Calculated properties

Crystal  System  Method  Remark  Core-level O 1s binding-energy shift (relative to its element's mean in the defect-free film) [eV]
In-Ga-Zn oxide (amorphous, 1:3:6 metal atomic ratio)  O atom (neighbours Zn at 1.90 Å (which has 4 O), Zn at 1.97 Å (4 O), Zn at 2.00 Å (4 O), Zn at 2.09 Å (5 O); 3.06 Å from the defect) at an O vacancy with one H 4.0 Å away (charge -1; as H on metal; the missing O was bonded to 2 Ga and 2 Zn; the metals nearest to the vacant site are Ga at 1.3 Å, Zn at 1.8 Å, Zn at 2.0 Å, Zn at 3.1 Å and Ga at 3.6 Å)  LAK ΔSCF on r²SCAN geometries  not checked against measurements; a learned potential made the glass; metals trap two of the electrons, and in HSE06 such forms are almost never as stable as charge +1; includes a lasting rearrangement of the glass; without the cell's charged background, about 0.2 eV higher per unit of positive charge  -0.19
a-InGaO (In:Ga = 2:1)  O atom (neighbours Ga at 1.93 Å (which has 4 O), In at 2.11 Å (5 O), In at 2.23 Å (5 O), In at 2.31 Å (6 O); 2.26 Å from the defect) at an O vacancy holding one H (charge +1; as H on metal; the missing O was bonded to 4 In; nearest metals In at 2.1 Å, In at 2.1 Å, In at 2.4 Å, In at 2.5 Å and Ga at 3.4 Å)  r²SCAN ΔSCF  not checked against measurements; a learned potential made the glass; without the cell's charged background, about 0.2 eV higher per unit of positive charge  0.41